Simulation summary

Co adatoms on Co(0001) (A = 0.85 nm²) was studied in RPBE//rev-vdW-DF2 (remark: not checked against measurements), where its average formation energy per adsorbate at a coverage of 1.2 nm⁻², relative to bulk Co equals 0.94 eV and its average formation energy per adsorbate at a coverage of 18.8 nm⁻², relative to bulk Co equals 0.02 eV.

Within DFT-LDA, polar orthorhombic HfO2 (space group 29) with cation-site Gd at 6.25% and compensating O vacancies on 1.56% of the O sublattice ((111) thin film under -3% epitaxial strain, equal biaxial, one Hf30Gd2O63 SQS supercell, single-domain, Cartesian 1 along the longest lattice vector of the polar cell, 3 along +P with fluorite as the zero of polarization) (remark: not checked against measurements) is found to have a piezoelectric modulus d33,f of a laterally clamped film along the surface normal of -3.72 pm/V.

Within DFT (r2SCAN), H_i near the a-ZrO2/a-SiO2 interface (amorphous SiO2 layer, 0.8 Å away from interface 1, bonded to 1 oxygen when the charge is +1 and to 1 zirconium when it is -1) (remark: one site in one model; a metastable level in HSE06; the H stays a proton, with its electrons on the stack's own atoms; not converged with the cell's size; its depth differs with its charge; the same calculation in HSE06 missed its lab check) is found to have a trap energy ET − EV for the +1/0 transition, with respect to the a-ZrO2 valence band of 3.73 eV.

Within LC-ωPBE-D3(BJ)/SMD//B3LYP-D4, the reaction in water of the H2F3⁻ anion with the silicon nitride model compound Si(NH2)3-NH2 to break the Si–N bond (3 additional explicit H₂O, etchant at 1 mol L⁻¹, associative reaction path) (remark: this method missed its lab check; the change with temperature is unreliable; ωB97M-V's Si-N barriers are far below those from measured etch rates) is found to have a log10 of the pseudo-first-order Eyring rate constant per bond in s⁻¹ at 80 °C and 1 mol/L etchant of 8.9.

one Bi atom on free-standing monolayer 1H-MoS2 with a 21.8° tilt boundary of pentagons and heptagons, with Mo-Mo bonds (at the transition state for passing through) was studied in r2SCAN+rVV10, where its d⊥ from the sheet mid-plane equals 0.74 Å, its net Bader charge of Bi equals 0.51 e, its Bi magnetic moment (Hirshfeld) equals 0.01 μ_B, its total spin moment of the cell equals 1 μ_B, its distance of closest approach between Bi and S atoms equals 2.52 Å and its distance of closest approach between Bi and Mo atoms equals 2.61 Å.

Within HSE06 on r2SCAN geometries, an O atom (neighbours In at 2.04 Å (which has 4 O), In at 2.20 Å (5 O), In at 2.36 Å (5 O), In at 2.47 Å (6 O); 2.14 Å from the defect) at an O vacancy (charge +1; the missing O was bonded to 2 In and 1 Ga; nearest metals In at 1.7 Å, Ga at 2.0 Å, In at 2.3 Å, In at 3.0 Å and In at 3.4 Å) in amorphous phase of In-Ga-Zn-O with 3:1:1 cation stoichiometry (remark: a learned potential made the glass; it may ionize in a larger cell; this form is never the stable one in HSE06) is found to have a Ns↑ − Ns↓ in the atom's PAW sphere of 0.008 electrons and a np↑ − np↓ within the atomic PAW sphere of 0.041 electrons.

A germanium dopant on a zirconium site in monoclinic zirconium oxide (space group P21/c) (charge +1, spin 1/2, about C1 symmetry, nucleus: Zr with 7 O at 2.03 to 2.22 Å, 2.21 Å from the atom with the most spin) was studied in DD-PBE0 on HSE06 geometries (remark: the isotropic part is numerically unsure by about 3 MHz; the isotropic part lacks core polarization), where its ⁹¹Zr Fermi contact term A_iso equals 8.98 MHz.

Ni3Sn-type Mg0.75Cd0.25 (structure optimized with r2SCAN) was studied in DFT (PBEsol), where its ballistic-limit conductance per cross-sectional area, current crossing the (0001) plane equals 0.528 ×10¹⁵ S/m², its ballistic-limit conductance per cross-sectional area, current crossing the (10-10) plane equals 0.570 ×10¹⁵ S/m², its ballistic-limit conductance per cross-sectional area, current crossing the (11-20) plane equals 0.587 ×10¹⁵ S/m² and its ballistic-limit conductance per cross-sectional area, current crossing the (10-11) plane equals 0.575 ×10¹⁵ S/m².

Within r2SCAN-D4/SMD//B3LYP-D4, the Si–O cleavage reaction Si(OSiH3)2(CH3)–OSiH3 + F⁻ + NH4⁺ in water (cluster model of low-k OSG) (3 additional explicit water molecules, 1 M preassociated etchant, associative pathway) (remark: this method missed its lab check) is found to have a Gibbs free energy of the reactant complex relative to the separated reactants at 25 °C of 32.8 kJ/mol, a Gibbs free energy of the first transition state (Si-F bond formation) relative to the separated reactants at 25 °C of 53.9 kJ/mol, a Gibbs free energy of the intermediate (adduct) relative to the separated reactants at 25 °C of 46.9 kJ/mol, a Gibbs free energy of TS2 (Si–O bond cleavage) relative to the separated reactants at 25 °C of 72.9 kJ/mol and a ΔGPC relative to isolated reactants (T = 25 °C) of 52.2 kJ/mol.

An O atom (bonded to 4 Zn; 3.02 Å from the defect) at an O vacancy (charge 0; the missing O was bonded to 1 In and 3 Zn; nearest metals Zn at 1.7 Å, Zn at 1.8 Å, Zn at 2.1 Å, In at 2.2 Å and Zn at 2.9 Å) in amorphous In-Zn mixed oxide with a molar In-to-Zn ratio of 1:5 was studied in DFT (r2SCAN) (remark: such values missed their lab check; a learned potential made the glass; it may ionize in a larger cell), where its C_Q(¹⁷O) equals -2.63 MHz and its quadrupole asymmetry parameter η equals 0.65.

the gas-phase abstraction Pt(MeCp)(CH3)3 + H → Pt(cyclo[C(CH2)CHCHCHCH])(CH3)3 + H2 was studied in PW6B95-D3(BJ)//ωB97X-D3(BJ) (remark: the same calculation in ωB97M-V missed its lab check on activation energies), where its ΔH‡ (298 K, doublet path, vs. separated reactants) equals 16.2 kJ/mol.

Within r2SCAN with a full core hole, an O atom (neighbours Ga at 1.80 Å (which has 4 O), Ga at 1.89 Å (6 O), Ga at 2.14 Å (6 O)) in amorphous Ga2O3 (defect-free, quenched sample 4, 1 eV broadening, energy scale calibrated to ZnO's measured peak) (remark: such values missed their lab check; a learned potential made the glass) is found to have an O K-edge absorption threshold (taken at a cross-section of 0.25 Mb) of 532.42 eV, a centroid energy of the O K-edge absorption spectrum between 528 and 548 eV of 538.73 eV, an O K-edge XANES peak energy (peak 1 of 2) of 534.6 eV and an E_peak (O K-edge XAS, 2nd of 2 peaks) of 538.9 eV.